Calculated properties

AuGaBr4 (space group C2221) was studied in HSE06, where its computed bandgap energy equals 3.71 eV. Within r²SCAN+rVV10, K2ReI6 (space group P4/mnc) is found to have a computed bandgap energy of 1.28 eV. hexagonal YNi₃Ga₂ (space group #191) was studied in r²SCAN, where its computed bandgap energy equals 0.00 eV. Within r²SCAN, orthorhombic Ba₂ZnAs₂ (space group #72) is found to have a computed minimum direct band gap of 1.06 eV. triclinic MgAl₂H₈ (space group #1) was studied in vdW-DF-cx, where its cell volume per atom equals 9.9 Å^3/atom. monoclinic Al₂SnTe₄ (space group #15) was studied in r²SCAN, where its formation energy from the elements equals -0.44 eV per atom. Experimentally, Mg2SiO4 (forsterite, Pnma) has a density of 3.214 g/cm³ (at STP). Mg2SiO4 (space group Pmma) was studied in r²SCAN, where its volumetric mass density equals 3.37 g/cc, its E_hull (compound itself excluded from the hull) equals 77 meV atom⁻¹ and its cohesion energy equals 5.78 eV per atom. Within PBE0, tetragonal RbBrF₄ (space group #140) is found to have a computed minimum direct band gap of 6.17 eV, a volumetric mass density of 3.28 g/cc and an E_hull (compound itself excluded from the hull) of -75 meV atom⁻¹.